DFT results

Al2Cu (space group I4/mcm), Sc solute, chemical-potential range limited by precipitation of the pure elements or by vacancies forming spontaneously, without other compounds as competing phases; r²SCAN (remark: this method missed its lab check; this route is in doubt); equilibrium activation energy of diffusion by Al vacancies, from its most stable site (Cu-rich) 1.66 eV; equilibrium activation energy of diffusion by Al vacancies, from its most stable site (Al-rich) 1.90 eV
Al2Au (space group Fm-3m), Si solute, chemical-potential range limited by precipitation of the pure elements or by vacancies forming spontaneously, without other compounds as competing phases; PBEsol on r²SCAN geometries (remark: the same calculation in r2SCAN missed its lab check); equilibrium activation energy of diffusion by Al vacancies, from its most stable site (Au-rich) 2.21 eV; equilibrium activation energy of diffusion by Al vacancies, from its most stable site (Al-rich) 3.57 eV
ScAl (space group Pm-3m), dissolved Pd, rich limits set by the pure elements or spontaneous vacancies, ignoring other compounds; RPBE on r²SCAN geometries (remark: the same calculation in r2SCAN missed its lab check; this route is in doubt); equilibrium activation energy of diffusion by Al vacancies, from its most stable site (Sc-rich) 2.66 eV; equilibrium activation energy of diffusion by Al vacancies, from its most stable site (Al-rich) 4.26 eV
ScAl3 (space group Pm-3m), Y solute, chemical-potential range limited by precipitation of the pure elements or by vacancies forming spontaneously, without other compounds as competing phases; RPBE on r²SCAN geometries (remark: the same calculation in r2SCAN missed its lab check; this route is in doubt); equilibrium activation energy of diffusion by Al vacancies, from its most stable site (Al-rich) 5.35 eV; equilibrium activation energy of diffusion by Al vacancies, from its most stable site (Sc-rich) 2.44 eV
AlRh (space group Pm-3m), Bi solute, chemical-potential range limited by precipitation of the pure elements or by vacancies forming spontaneously, without other compounds as competing phases; RPBE on r²SCAN geometries (remark: the same calculation in r2SCAN missed its lab check; this route is in doubt); equilibrium activation energy of diffusion by Al vacancies, from its most stable site (Rh-rich) 1.26 eV; equilibrium activation energy of diffusion by Al vacancies, from its most stable site (Al-rich) 3.03 eV
Al2Pt (space group Fm-3m), Rh solute, chemical-potential range limited by precipitation of the pure elements or by vacancies forming spontaneously, without other compounds as competing phases; PBEsol on r²SCAN geometries (remark: the same calculation in r2SCAN missed its lab check); equilibrium activation energy of diffusion by Al vacancies, from its most stable site (Pt-rich) 2.34 eV; equilibrium activation energy of diffusion by Al vacancies, from its most stable site (Al-rich) 6.88 eV
Ni2Al3 (space group P-3m1), dissolved Sb, rich limits set by the pure elements or spontaneous vacancies, ignoring other compounds; PBEsol on r²SCAN geometries (remark: the same calculation in r2SCAN missed its lab check; this route is in doubt); equilibrium activation energy of diffusion by Al vacancies, from its most stable site (Ni-rich) 2.58 eV; equilibrium activation energy of diffusion by Al vacancies, from its most stable site (Al-rich) 3.62 eV